The reaction RuO4 → RuO4* (with its Ru=O added across a bond of the surface's Si, which opens) on α-cristobalite SiO2(101) with 4.9 OCH3 per nm² (1.63 nm² cell) was studied in r²SCAN+rVV10, where its Bader charge of the reacting Si atom at the transition state equals 3.34 e and its Bader charge of the reacting Ru atom at the transition state equals 2.44 e.